Calculations on RuNdO3 perovskite with r²SCAN (remark: 4f moments left out) yield a highest magnetic moment on any atom of 0.57 Bohr magnetons, a spontaneous magnetization of 0.00 T and an energetic preference for ferromagnetism over the lowest-lying alternative ordering of -8 meV per magnetic atom.